{"formula": "PdNiGe2", "sg": "Pmn21", "case": "(100) surface, 3.5 Å film", "xc": "PBEsol", "surface formation energy [J/m2]": 1.31}
{"formula": "Ag2Sr(110)", "sg": "Imma", "case": "t_film = 8.0 Å", "xc": "r²SCAN", "remark": "doubtful: it includes the strain energy of another functional's geometry", "surface formation energy [J/m2]": 0.81}
{"formula": "zirconium nitride(10-10)", "sg": "P6_3/mmc", "case": "t_film = 8.2 Å", "xc": "PET-OMat-S (machine-learned potential)", "surface formation energy [J/m2]": 1.52}
{"formula": "L12 Fe3Al(111)", "case": "t_film = 6.2 Å", "xc": "r²SCAN+rVV10", "remark": "doubtful: it includes the strain energy of another functional's geometry", "surface formation energy [J/m2]": 2.48}
{"formula": "wurtzite aluminum arsenide(11-20)", "sg": "P6_3mc", "case": "t_film = 8.1 Å", "xc": "r²SCAN", "remark": "doubtful: it includes the strain energy of another functional's geometry", "surface formation energy [J/m2]": 0.77}
{"formula": "K2ClBr(11-20)", "sg": "R-3m", "case": "t_film = 4.4 Å", "xc": "PET-MAD-S 1.6 (machine-learned potential)", "surface formation energy [J/m2]": 0.26}
{"formula": "cubic mercury telluride(110)", "sg": "F-43m", "case": "t_film = 11.5 Å", "xc": "MS2", "remark": "doubtful: it includes the strain energy of another functional's geometry", "surface formation energy [J/m2]": 0.17}
{"formula": "Si2CGe(11-20)", "sg": "P3m1", "case": "t_film = 5.3 Å", "xc": "optB86b-vdW", "remark": "doubtful: it includes the strain energy of another functional's geometry", "surface formation energy [J/m2]": 1.26}
{"formula": "FeSi-type ZrSb(001)", "case": "t_film = 8.4 Å", "xc": "PBEsol", "surface formation energy [J/m2]": 1.29}
{"formula": "rutile vanadium dioxide(001)", "sg": "P4_2/mnm", "case": "t_film = 7.0 Å", "xc": "SevenNet-0 (machine-learned potential)", "surface formation energy [J/m2]": 1.22}
{"formula": "wolframite-type zinc tungstate(010)", "case": "t_film = 5.8 Å", "xc": "SevenNet-l3i5 (machine-learned potential)", "surface formation energy [J/m2]": 0.30}
{"formula": "Zr4CAs4", "sg": "I4/mmm", "case": "(100) surface, 4.6 Å film", "xc": "PET-OMAD-S (machine-learned potential)", "surface formation energy [J/m2]": 0.71}
{"formula": "In2Na(10-11)", "sg": "P6/mmm", "case": "t_film = 5.5 Å", "xc": "r²SCAN", "remark": "doubtful: it includes the strain energy of another functional's geometry", "surface formation energy [J/m2]": 0.39}
{"formula": "pyrite platinum diphosphide(001)", "case": "t_film = 5.7 Å", "xc": "PBEsol", "surface formation energy [J/m2]": 1.43}
{"formula": "InCu2Sb", "sg": "P-6m2", "case": "(11-20) surface, 8.4 Å film", "xc": "r²SCAN+rVV10", "surface formation energy [J/m2]": 1.11}
{"formula": "ScHf5", "sg": "P-62m", "case": "(10-10) surface, 9.5 Å film", "xc": "SevenNet-l3i5 (machine-learned potential)", "surface formation energy [J/m2]": 1.43}